Simulation summary

## MgLi2Ge (No. 216)
r²SCAN results
magnetic moment: 0.00 μB per atom

## Ca2Rh2Zn (Immm)
r²SCAN results
magnetic moment: 0.00 μB per atom

## Ga7InN8 (No. 8)
r²SCAN+rVV10 results
magnetic moment: 0.00 μB per atom

## Bi2O3 (No. 218)
r²SCAN results
magnetic moment: 0.00 μB per atom

## Na3Bi3Se4S2 (P-3m1)
r²SCAN+rVV10 results
magnetic moment: 0.00 μB per atom

## NiZr4Ge (No. 97)
GGA-PBEsol results
magnetic moment: 0.00 μB per atom

## TiV4O12 (P213)
r²SCAN+U results
magnetic moment: 0.00 μB per atom

## Pb2SeI2 (No. 166)
HSE06+D3 results
magnetic moment: 0.00 μB per atom

## KCuCr2O4 (P-3m1)
r²SCAN+U results
magnetic moment: 0.00 μB per atom

## SnGe9 (No. 13)
r²SCAN+rVV10 results
magnetic moment: 0.00 μB per atom

## CsHf15N18 (P-62m)
r²SCAN+rVV10 results
magnetic moment: 0.00 μB per atom

## In2Ti3N (No. 160)
r²SCAN results
remark: the magnetic order is undecided
magnetic moment: 0.00 μB per atom

## BeCd7SnSi7As12P4 (P1)
HSEsol results
magnetic moment: 0.00 μB per atom

## PdCu3 (I4/mmm)
r²SCAN results
magnetic moment: 0.00 μB per atom

## rock salt TiC
r²SCAN results
magnetic moment: 0.00 μB per atom

## Rh3ReW2 (No. 10)
r²SCAN results
magnetic moment: 0.00 μB per atom